Task: estimate the HSE result for the (121) face of Ge2MgSr3 (No. 72) (Sr termination above Sr and SrMg, from the bulk band edges).
Answer: electron affinity 1.6 eV

Task: estimate the r2SCAN+rVV10 result for the (001) face of CuGd2RbSe4 (No. 63) (half a layer of RbCuSe termination above Se, from the bulk band edges).
Answer: electron affinity 3.5 eV

Q: What does HSE give for the (100) face of lutetium aluminum garnet (Lu3Al5O12) (half a layer of LuAl termination above 2 O, from the bulk band edges)?
A: The electron affinity is 1.2 eV.

Task: estimate the HSE result for the (11-1) face of Cu2Ga2S3Te (No. 5) (CuGaTeS termination above Ga, from the bulk band edges).
Answer: electron affinity 4.1 eV